Simulation summary

cubic Sc2O3 (Ia-3), Ba on Sc's site, on the 8a site with 6 O neighbours at a mean 2.12 Å
functional: r2SCAN meta-GGA
nearest-neighbor Ba-O distance (charge state +1): 2.46 angstrom
off-center displacement of Ba (charge state +1): 0.50 angstrom
nearest-neighbor Ba-O distance (charge state 0): 2.44 angstrom
off-center displacement of Ba (charge state 0): 0.49 angstrom
nearest-neighbor Ba-O distance (charge state -1): 2.45 angstrom
off-center displacement of Ba (charge state -1): 0.47 angstrom